DFT results

## ordered EuS0.5Te0.5 (P4/mmm, no. 123)
DFT (PBEsol) results
net magnetic moment μ: 3.48 μ_B/atom